Calculations on an atomically thin sheet of WSSe [Cm] (thickness 1 layer) with r²SCAN+D3(BJ) yield an EA of 3.73 eV.
Calculations on the YSc2InAlN5 (010) surface [Imm2] (9.2 Å thick) with HSE06 yield an EA of 2.34 eV.
With PBEsol, we obtain for an atomically thin sheet of α-TiNBr [Pmmn] (thickness 1 layer) an EA of 5.81 eV.
With HSE06, we obtain for an atomically thin sheet of Sb6SSe4Te4 (remark: doubtful) an EA of 4.42 eV.
Calculations on the KHgSb (11-20) surface [P6_3/mmc] (9.6 Å thick) with PBE yield an EA of 3.10 eV.
With PW91, we obtain for a sheet of MgCl2 an EA of 2.34 eV.
Calculations on the HgCd2SeTe2 (100) surface [I-4m2] (6.9 Å thick) with revPBE+D3 yield an EA of 4.04 eV.
Calculations on the ordered Ga0.2Al0.8Sb (100) surface [Imm2] (4.4 Å thick) with PBEsol yield an EA of 3.79 eV.
Calculations on an atomically thin sheet of SnSSe [P2/m] (thickness 1 layer) with r²SCAN+D3(BJ) yield an EA of 5.31 eV.
Calculations on the B2AsSb (11-20) surface [P3m1] (3.6 Å thick) with PBEsol+D3(BJ) yield an EA of 4.21 eV.
Calculations on the ordered Ge0.25Si0.75 (100) surface [C2/m] (12.7 Å thick hydrogen-passivated film) with PBEsol yield an EA of 3.89 eV.
Calculations on the ordered Ga0.75Al0.25N (11-20) surface [P3m1] (6.3 Å thick) with PBEsol yield an EA of 3.89 eV.
Calculations on the tetragonal ZrO2 (100) surface (10.8 Å thick) with PBEsol yield an EA of 2.37 eV. Experiment gives ZrO2 (phase not stated) an electron affinity of 2.07 eV.
With PBE+rVV10L, we obtain for an atomically thin sheet of orthorhombic PbO (thickness 1 layer) an EA of 2.13 eV.
With PBE, we obtain for the GaAl2Sb3 (11-20) surface [P3m1] (6.6 Å thick) an EA of 4.73 eV.
With PBE, we obtain for the In2GaAlP4 (010) surface [Cm] (4.0 Å thick) an EA of 3.58 eV.